First-principles data

Formula, Space group, Case, Functional, Remark, Result
clean (100)-oriented TiN surface, -, "In atom (in C2H6In; bonded to 2 C, and to N and Ti of the surface) of the adsorbed product of the step InMe3 → InMe2* + Me*, adsorbed at a surface density of 0.86 × 10¹⁴ per cm²", r2SCAN ΔSCF on r2SCAN+rVV10 geometries, not checked against measurements; the product may have lower forms, "core-level In 3d5/2 binding-energy shift (relative to In bonded to 3 C in gaseous InMe3, after adding the adsorbate-free surface's work function) -4.09 eV; initial-state part of the In 3d5/2 shift (relative to In bonded to 3 C in gaseous InMe3, after adding the adsorbate-free surface's work function) -1.26 eV; final-state (screening) part of the In 3d5/2 shift (relative to In bonded to 3 C in gaseous InMe3, after adding the adsorbate-free surface's work function) -2.83 eV"
silver interstitial in amorphous AlN, -, "charge state +1, averaged over the lowest-energy site in each cell", DFT-r2SCAN, a learned potential made the glass, Bader charge of Ag 0.30 e; net spin moment 0.0 μB
RuH2(PF3)2* → RuH(PF3)2* + H* on Al/Ru-terminated RuAl(110), -, -, harmonic transition-state theory on rev-vdW-DF2, this method missed its lab check on barriers; a bond is so stretched that an adsorbate may be little more than its pieces; a ligand is bound by another atom than usual, log10 of the forward rate constant in s⁻¹ (200 °C) 9.9; log10 of the forward rate constant in s⁻¹ (300 °C) 10.4; log10 of the forward rate constant in s⁻¹ (400 °C) 10.7
the reactant complex of the gas-phase protolysis SiBr2(OH)2 + H2O → SiBr(OH)3 + HBr, -, singlet, ωB97M-V//ωB97X-D3(BJ), not checked against measurements, enthalpy at 298 K relative to the separated reactants -30.2 kJ/mol
SnO2 glass, -, "reaction Sn-O + NH3 → Sn-NH2 + H-O of one molecule with one Sn-O bond, for one 2.05 Å Sn–O bond chosen for its low-energy transition state, attacked Sn coordinated by 5 O, leaving O by 3 Sn, Sn–O–Sn angles 106° and 126° to that bond", transition-state theory on r2SCAN+rVV10, "not checked against measurements; a learned potential made the glass; other bonds change too; includes the molecule's move from another atom, where it may react more easily; the attacked bond doesn't fully break; no tunnelling or back reaction", "log10 of the prefactor in s⁻¹ (including the zero-point term, 25 °C) 15.1; log10 of the prefactor in s⁻¹ (including the zero-point term, 400 °C) 14.0; log10 of the prefactor in s⁻¹ (including the zero-point term, 900 °C) 13.8"
"In-Ga-Zn oxide (amorphous, 2:3:1 metal atomic ratio)", -, "O atom (bonded to 3 In and 1 Zn; 2.62 Å from the defect) at an O vacancy (charge 0; the missing O was bonded to 3 In and 1 Ga; nearest metals In at 1.7 Å, In at 2.3 Å, Ga at 2.5 Å, Ga at 2.8 Å and In at 2.8 Å)", LAK on r2SCAN geometries, such values missed their lab check; a learned potential made the glass, quadrupole coupling C_Q of ¹⁷O -2.42 MHz
clean Al(111) surface after addition of 4.8 Br/nm², -, "recoil ejection of AlBr2 from the surface, kick along the outward normal to the group AlBr2 as a whole, which has 1 Al-Al and 1 Al-Br bonds to the surface and whose Al lies 0.98 Å below the highest atom, 0.83 nm² cell at 0 K, one trajectory after a recoil of 4.764 eV, the departing fragment being the kicked atoms with any ligands that hung on them, less any that have broken away", r2SCAN molecular dynamics, -, rise of the departing fragment (at 268.88 fs) 3.51 Å; rise of the departing fragment (at 413.02 fs) 4.00 Å
ZrHfO4, Pc, "carbon-on-oxygen substitution neighboring a magnesium-on-hafnium substitution (C_O–Mg_Hf), atomically ordered alloy, global-minimum geometry for each charge state q", DFT-HSE06, the supercell may bias an open shell's anisotropy; not checked against measurements, transition level above the valence band top at a hydrostatic volume change of -1.5% (+2/-1) 3.672 eV; transition level above the valence band top at a hydrostatic volume change of +1.5% (+2/-1) 3.655 eV; transition level above the valence band top at -2% biaxial strain in the (001) plane (+2/-1) 3.609 eV; transition level above the valence band top at -1% strain under uniaxial stress along [100] (+2/-1) 3.630 eV; transition level above the valence band top at +1% strain under uniaxial stress along [100] (+2/-1) 3.691 eV
"In-Ga-Zn oxide (amorphous, 4:2:3 metal atomic ratio)", -, "In atom (bonded to 5 O; 4.00 Å from the defect) at an O vacancy (charge +2; the missing O was bonded to 1 In, 1 Ga and 1 Zn; nearest metals In at 2.3 Å, Zn at 2.7 Å, Zn at 2.7 Å, Ga at 3.2 Å and Ga at 3.4 Å)", DFT-r2SCAN, "not checked against measurements; a learned potential made the glass; includes a lasting rearrangement of the glass; without the cell's charged background, about 0.2 eV higher per unit of positive charge; with the core hole its sign may differ", initial-state In 1s binding-energy shift (relative to its element's mean in the defect-free film) -0.36 eV; initial-state In 1s binding-energy shift (relative to the same atom without the defect) -0.11 eV
bare GaAs(001)-c(4×4) (β structure), -, "reaction SbH3(g) → SbH2* + H* (dissociative adsorption) at the two atoms of one dimer (bare As and bare As), dimer at the centre of its block, simulation cell of 1.28 nm²", transition-state theory on RPBE//r2SCAN+rVV10, r2SCAN+rVV10 missed its lab check on barriers, "log10 of the rate of crossing the barrier in s⁻¹ (from the gas at 1 Torr, per free site, 400 °C) -8.0; log10 of the rate of crossing the barrier in s⁻¹ (from the gas at 1 Torr, per free site, 550 °C) -5.9; log10 of the rate of crossing the barrier in s⁻¹ (from the gas at 1 Torr, per free site, 700 °C) -4.5"
K_Nb in a-NbN, -, arithmetic mean over sites, PBEsol on r2SCAN geometries, not checked against measurements; a learned potential made the glass, substitution energy (against bulk K and bulk Nb) 3.91 eV
gaseous RuCpH(CO)2, -, name: dicarbonyl(cyclopentadienyl)hydridoruthenium, binary-encounter-Bethe (BEB) theory on G0W0 levels//ωB97X-D3(BJ), not checked against measurements, "electron-impact ionization rate coefficient (Maxwellian electrons, kT = 2 eV) 8.4e-16 m³/s; electron-impact ionization rate coefficient (Maxwellian electrons, kT = 3 eV) 5.8e-15 m³/s; electron-impact ionization rate coefficient (Maxwellian electrons, kT = 5 eV) 3.4e-14 m³/s; electron-impact ionization rate coefficient (Maxwellian electrons, kT = 10 eV) 1.7e-13 m³/s"
the aqueous oxidation of the Ge-Ge bond of Ge(OGeH3)2(GeH3)-GeH3 (a cluster model of germanium under its native oxide) by HO2⁻, -, "3 further explicit waters, etchant at 1 mol/L, multistep oxidation", ωB97M-V/C-PCM//B3LYP-D4, this method missed its lab check, "Gibbs energy of the reactant complex relative to the separated reactants (25 °C) 32.4 kJ/mol; Gibbs energy of the intermediate relative to the separated reactants (adduct, 25 °C) 2.3 kJ/mol; Gibbs energy of the second transition state relative to the separated reactants (Ge-O forms, Ge-Ge breaks and O-O breaks, 25 °C) 58.5 kJ/mol; Gibbs energy of the product complex relative to the separated reactants (25 °C) -361.9 kJ/mol"
m-HfO2, -, "sulfur-on-oxygen substitution neighboring a hafnium-site vacancy (S_O–V_Hf), charge -1, spin 1/2, on the O site with 3 Hf at a mean 2.08 Å, about C1 symmetry, nucleus: O with 3 Hf at 2.06 to 2.11 Å, 3.11 Å from the atom with the most spin", DFT-HSE06, this charge is never the stable one, principal ¹⁷O hyperfine value (smallest in size) -7.80 MHz; principal ¹⁷O hyperfine value (middle in size) -7.89 MHz; principal ¹⁷O hyperfine value (largest in size) -23.0 MHz; core-polarization part of the isotropic ¹⁷O hyperfine coupling 3.99 MHz
"GaN:Fe (8.33 cat%), layered hexagonal structure with the layers fixed flat", -, "stress-free, Ga44Fe4N48 SQS supercell, one configuration", r2SCAN+rVV10, -, effective coordination number of Ga 3.6; mean bond length of Ga 1.941 Å; effective coordination number of Fe 3.6; mean bond length of Fe 1.971 Å; effective coordination number of N 3.6; mean bond length of N 1.943 Å
non-crystalline In-Zn oxide of metal composition In:Zn = 2:1, -, "O atom (bonded to 1 In and 3 Zn; 3.86 Å from the defect) at interstitial H (charge -1; as a hydroxyl; nearest metals In at 2.4 Å, In at 2.5 Å, Zn at 2.6 Å, In at 2.7 Å and In at 2.8 Å)", LAK on r2SCAN geometries, "such values missed their lab check; a learned potential made the glass; it may ionize in a larger cell; metals trap two of the electrons, and in HSE06 such forms are almost never as stable as charge +1; includes a lasting rearrangement of the glass", quadrupole coupling C_Q of ¹⁷O 2.32 MHz
reactant complex of the gas-phase protolysis WH2Cp2 + CH3CH2OH → WH2(CH3CH2O)Cp + CpH, -, multiplicity: singlet, PBE0-D3(BJ)//ωB97X-D3(BJ), not checked against measurements, enthalpy at 298 K relative to the separated reactants -31.8 kJ/mol
reaction AlI3* → AlI2* + I* on Al/Ni-terminated NiAl(110) with 2.4 dmap (1-dimethylamino-2-propoxide) per nm² preadsorbed, -, "1.64 nm² cell, dmap: 1-dimethylamino-2-propoxide", harmonic transition-state theory on RPBE//rev-vdW-DF2, "it may split as it lands; the layer has a lower arrangement that the search missed; the saddle has no imaginary mode on a rigid slab; may be too fast, as any rise to the separated fragments isn't counted; the reactant is unbound in this method, so this means little", log10 of the forward rate constant in s⁻¹ (200 °C) 8.9; log10 of the forward rate constant in s⁻¹ (300 °C) 9.5; log10 of the forward rate constant in s⁻¹ (400 °C) 9.9
diffusion of Cl along the (11-22)[1-100] symmetric tilt GB in hcp Ru, -, -, DFT-PBEsol, the same calculation in r2SCAN missed its lab check, migration barrier of the pair of substitutional Cl and a vacancy on Ru sites (along [1-100]) 2.96 eV; migration barrier of the pair of substitutional Cl and a vacancy on Ru sites (along [11-2-3]) 2.16 eV; migration barrier of the Cl interstitial or interstitialcy (along [1-100]) 2.37 eV; migration barrier of the Cl interstitial or interstitialcy (along [11-2-3]) 1.60 eV
Si3H8* → SiH3SiH2SiH2* + H* on the Si-terminated NbSi2(10-12) surface with 7.8 CH3O/nm² preadsorbed, -, in-plane cell area 1.53 nm², harmonic transition-state theory on r2SCAN+rVV10//rev-vdW-DF2, "the same calculation in rev-vdW-DF2 missed its lab check on clean surfaces' barriers; the surface itself rearranges; an adsorbed state may be short-lived; it may split as it lands; the barrier may be too high, as the path starts above the reactants' lowest state; the layer rearranges into a higher form than its reference, and a lower one may exist", log10 of the forward rate constant in s⁻¹ (200 °C) -8.8; log10 of the forward rate constant in s⁻¹ (300 °C) -5.4; log10 of the forward rate constant in s⁻¹ (400 °C) -3.0
reaction Ir(C2H4)2(acac)* → Ir(C2H4)2* + acac* on Ir(211) precovered with 7.7 NH per nm², -, "1.82 nm² cell, acac: acetylacetonate", rev-vdW-DF2, "the barrier may be far too high, as the path may not begin at the reactant's lowest pose; DFT didn't follow the whole path", Ir-O distance in the transition state (breaking bond) 2.28 Å; magnitude of the transition state's imaginary frequency (rigid slab) 75 cm-1; net Bader charge on the adsorbate in the transition state -0.27 e; zero-point correction to the forward barrier -0.04 eV
"aqueous oxidation of the Si-Ge bond of Si(OH)2-Ge on an edge of a ten-atom cage cut from silicon and capped with H, as on a (100) face, with Si elsewhere (a cluster model of SiGe) by H2O2", -, "3 additional explicit water molecules, 1 M etchant, stepwise oxidation", r2SCAN-D4/SMD//B3LYP-D4, this method missed its lab check, "Gibbs energy of the reactant complex relative to the separated reactants (25 °C) 8.5 kJ/mol; Gibbs energy of the first intermediate relative to the separated reactants (adduct, 25 °C) 42.8 kJ/mol; Gibbs energy of the second transition state relative to the separated reactants (2 H transfers, 25 °C) 51.5 kJ/mol; Gibbs energy of the second intermediate relative to the separated reactants (adduct, 25 °C) 43.4 kJ/mol; Gibbs energy of the third transition state relative to the separated reactants (Ge-O forms, Si-Ge breaks, O-O breaks and 3 H transfers, 25 °C) 35.8 kJ/mol; Gibbs energy of the product complex relative to the separated reactants (25 °C) -431.8 kJ/mol"
Cl_O defect in a-In-Ga-O (In/Ga = 1/2), -, "O site, d(Ga–O) = 1.94, 1.97 Å and d(In–O) = 2.19 Å in the defect-free cell", HISS, a learned potential made the glass; not checked against measurements; one site in one model, "reaction energy of filling the O vacancy (negative if favourable) (from ½Cl2, charge +2 when empty and +1 when filled, Fermi level at the conduction band minimum) -1.73 eV"
cubic diamond (C), -, "sulfur substitutional neighboring interstitial carbon (S_C–C_i), charge state +1, total spin 1/2, approximate point group C1", PBEsol on HSE06 geometries, -, net spin on all the C atoms 0.98 electrons; net spin on all the S atoms 0.02 electrons